DFT results

Calculations on Sb on Sn's site next to a vacancy of Sn in rutile SnO2 in P42/mnm (charge -2, spin 1/2, about C1 symmetry, nucleus: Sb with 6 O at 1.88 to 2.07 Å, part of the defect, 5.11 Å from the atom with the most spin) with PBEsol on HSE06 geometries (remark: not fully relaxed; the isotropic part lacks core polarization; in a test radical the isotropic part was over 25% off the all-electron value) yield an A_iso(¹²¹Sb) of -2.14 MHz and an axial hyperfine parameter b of ¹²¹Sb (A∥ = A_iso + 2b) of 0.13 MHz.